crystal & case & method & remark & net Bader charge of the zinc atom in the ground state [e] & Bader atomic charge q(Zn) in the core-hole final state, hole charge counted [e] \\
\hline
hydroxylated wurtzite ZnO(0001) with a bridging OH density of 5.6 × 10¹⁴ cm⁻² & surface Zn atom (bonded to 4 O; 1.2 Å below the adsorbate-free surface's top heavy atom) beside intact adsorbed iPrOH, coverage = 0.92/nm2 & r2SCAN on r2SCAN+rVV10 geometries & the slab has an unscreened polarization field; at best metastable, as a reacted form is lower; a bond of the surface opens & 1.29 & 1.88 \\